Computed values

r²SCAN run on AlIn₅P₃As₃ (space group No. 8) finished: effective mass of electrons = 0.06 m_0
PBEsol run on Ga₂Al₃Sb₅ (space group No. 5), (1 0 0) face, film 19.4 angstroms in thickness finished: surface energy γ = 0.8 J/m2
PBE run on Nb₂TiMoS₈ (space group No. 6) finished: N(E) within ~0.4 eV of E_F = 0.593 states/eV per atom
PBE+D3(BJ) run on rock-salt tin arsenide (space group No. 225), neutral Sn vacancy (V_{Sn}), simulation box of 32 atoms finished: N(E) within ~0.4 eV of E_F = 0.412 states/eV per atom
SCAN run on hafnium mononitride (space group No. 194), neutral N vacancy (V_{N}), N-rich case, periodic cell with 36 atoms (remark: doubtful: it includes the strain energy of another functional's geometry) finished: E_form = 3.9 eV
PBE run on hafnium titanate (space group No. 12) finished: unit-cell edge length a = 10.99 Å, lattice constant b = 3.958 Å, unit cell dimension c = 7.723 Å, D_calc = 6.128 g/cm3, mean nearest-neighbour distance = 1.953 Å, lattice parameter β (conventional cell) = 110.4 degrees [experiment: HfTiO4 (Pbcn): density 7.21 g/cm³]
HSE06@PBE run on CdTeMoO₆ (space group No. 113), two-dimensional (2D) nanosheet, thickness of 2 layers finished: valence band maximum below the vacuum level = 8.9 eV
rev-vdW-DF2 run on MoSeTe (space group P63mc) finished: computed VBM–CBM gap = 0.6 eV